Calculated properties

| Formula | Space group | Case | Functional | Result |
|---|---|---|---|---|
| In4PdCa | Cmcm, orthorhombic | neutral Ca vacancy, under calcium-rich conditions | r2SCAN | formation enthalpy 2.5 eV |
| Pt2CaNaGe | C2, monoclinic | neutral Ca vacancy, under calcium-rich conditions | r2SCAN | formation enthalpy 3.3 eV |
| IrMn3Sc2 (20-1) surface | C2/m, monoclinic | - | r2SCAN | surface formation energy 2.0 J m-2 |
| La11In8Ga12HfO48 | F222 | - | r2SCANh | net magnetization 0.0 μB per atom |
| Al2MgSiN4 | Pc, monoclinic | - | GW (G0W0@r2SCAN) | computed energy gap 6.2 eV |
| VTi4Ge3 | P-31m, trigonal | - | PBEsol | mean atomic volume 15 A^3/atom |
| arsenic monosulfide (010) surface | Pbcn, orthorhombic | - | r2SCAN+D4 | IP 5.0 eV |
| BaCdCl4 | I41/a | - | an estimate of Ce³⁺'s light (r2SCAN+U ΔSCF and a learned potential's force constants) | predicted Stokes shift ΔS of the Ce³⁺ activator 0.13 eV; estimated FWHM of each of the two Ce³⁺ emission bands at room temperature 140 meV |